Simulation summary

At the DFT-PBEsol level, NaAsTe2 (space group R3m, no. 160) shows a formation energy per atom of -0.3 eV atom⁻¹.

According to DFT-PBEsol, Co3Ga2Ge (space group Cmmm, no. 65) has a formation energy per atom of -0.3 eV atom⁻¹.

At the SevenNet-0 (machine-learned potential) level, Sr2Sc2O5 (space group C2/m) shows a formation energy per atom of -3.2 eV atom⁻¹.

According to DFT-r2SCAN, Hf3Zn (space group Pm-3m, no. 221) has a formation energy per atom of -0.1 eV atom⁻¹.